1. OTi2, thin (10-11)-oriented layer, ~11 Å thick, outermost Ti replaced by Ni: HSE06 hybrid DFT theoretical band gap 0.00 eV
2. GeHfO8Zr2 (space group I-4): DFT (PBEsol) theoretical band gap 4.18 eV